With DFT-HSE06, we obtain for a pair made of substitutional germanium on the silicon site and substitutional vanadium on the silicon site in 4H-carborundum (4H polytype, charge 0, spin 1/2, on the hexagonal site of Si and the quasi-cubic site of Si, about Cs symmetry, nucleus: C with 3 Si at 1.86 to 1.89 Å and 1 V at 1.95 Å, 1.95 Å from the atom with the most spin) a smallest-magnitude principal value of the ¹³C hyperfine tensor of -17.0 MHz, an A(¹³C) principal value (second largest in magnitude) of -18.4 MHz, a ¹³C hyperfine tensor eigenvalue with the largest absolute value of -20.3 MHz and a part of the ¹³C hyperfine constant a$_{iso}$ due to core-electron spin polarization of 4.12 MHz.
With DFT-HSE06, we obtain for the aluminum–vacancy pair in carbon (space group Fd-3m) (charge -1, spin 1, about D3d symmetry, nucleus: C with 4 C at 1.53 to 1.55 Å, 2.45 Å from the atom with the most spin, mean of 12 alike) a smallest-magnitude principal value of the ¹³C hyperfine tensor of 3.62 MHz, an A(¹³C) principal value (second largest in magnitude) of 3.68 MHz, a ¹³C hyperfine tensor eigenvalue with the largest absolute value of 7.45 MHz and a part of the ¹³C hyperfine constant a$_{iso}$ due to core-electron spin polarization of -1.21 MHz.